Y2CrN [#166], +3% (0001) biaxial strain by SevenNet-l3i5 (machine-learned potential) → lowest optical phonon at the zone centre (negative if imaginary) 98.50 cm⁻¹
Mg2Rh4AlSi [#123] by r2SCAN+rVV10 → density of states within about 0.2 eV of the Fermi level 0.170 states/eV per atom
Li2AlRhO4 [#10] by N12 → energy of formation -1.94 eV/atom
In2Ga3As4Sb [#160], +1% (0001) biaxial strain by r2SCAN → lowest optical phonon at the zone centre (negative if imaginary) 31.11 cm⁻¹
GaAl3P2Sb2 [P-4m2], +2% uniaxial strain along [001] by HSE06 → calculated smallest direct gap 1.475 eV
La3Al [#221] by HSE06 → density of states within about 0.2 eV of the Fermi level 1.040 states/eV per atom, mean Fermi velocity 4.251 10⁵ m/s
BaInAl [#139] by HSE06 → volume 31.8 Å³/atom
Fe6Co4NiPd [#12] by PBEsol → volume 11.4 Å³/atom
K2Cu2SeTe [#187] by PET-MAD-S 1.6 (machine-learned potential) → bulk modulus 35 GPa
TaMo3C2N2 [P3m1] by HSE06 (remark: doubtful: it includes the strain energy of another functional's geometry) → energy of formation -0.30 eV/atom
BaSrFe2S6 [#225] by PBEsol → density of states within about 0.2 eV of the Fermi level 0.785 states/eV per atom, spin polarisation near the Fermi level -36.46 %, shear modulus (Hill average) 24.55 GPa, Young's modulus (Hill average) 66.29 GPa, elastic constant C11 109.6 GPa, elastic constant C12 56.04 GPa
SbInS3 [#161] by PBEsol → hole mass (harmonic mean over directions) 0.823 m_e, elastic constant C11 65.35 GPa, elastic constant C12 49.90 GPa, elastic constant C13 27.43 GPa, elastic constant C33 56.97 GPa